Compound; Symmetry; Case; Functional; Result
rucklidgeite (PbBi2Te4); R-3m, no. 166; -; r2SCAN+rVV10; ε(0) 88.0
TaWMo2; Fm-3m; spin-orbit: if heavy; the Boltzmann equation for a metal (on r2SCAN's electron-phonon coupling, with PBEsol's spin-orbit correction); "intrinsic (phonon-limited) resistivity ρ at 300 K 5.34 μΩ-cm; lowest principal value of ρe-ph at 300 K from r2SCAN with any correction for spin-orbit interaction 5.34 μΩ-cm; ρ_max/ρ_min over directions (r2SCAN, SOC-corrected where applicable) 1.00; electronic mean free path ℓ at T = 300 K from r²SCAN, with any spin–orbit coupling correction included 18.6 nm; electron Drude lifetime τD at T = 300 K from r2SCAN, with spin–orbit correction if any 19.2 fs; electrical resistivity of a square nanowire 8 nm wide at 300 K (r2SCAN, with any SOC correction) 18.2 μΩ-cm"